Computed values

Q: What does HSE06 ΔSCF on r²SCAN geometries give for Al on B's site next to O on N's site in h-BN (space group P63/mmc) (at the measured lattice, charge -1, atom: B with 2 N at 1.42 to 1.44 Å and 1 O at 1.43 Å, 1.4 Å from the defect) (remark: such values missed their lab check, which had only other elements)?
A: The B 1s core-level shift relative to the perfect crystal is 0.57 eV.